PBEsol+DMFT run on Fe₅Co₆Al(001) surface (Immm, #71), 6.0 Å slab finished: computed bandgap = 0.00 eV